Simulation summary

formula & case & functional & Ru charge in Knizia's intrinsic atomic orbital scheme [e] & mean intrinsic atomic orbital charge per pyrazole ligand [e] & ⟨q$_{IAO}$⟩ of the H₂O ligands [e] & charge of the most positive hydrogen atom in the intrinsic atomic orbital basis [e] \\
\hline
aqueous [Ru(C3H4N2)2(H2O)4]²⁺ & octahedral, singlet, ligand bound by 2 ring N, protonated at ring N ×2; ligand, in any protonation state: pyrazole & ωB97M-V/SMD//B3LYP-D4 with no outer waters & 0.86 & 0.24 & 0.17 & 0.436 \\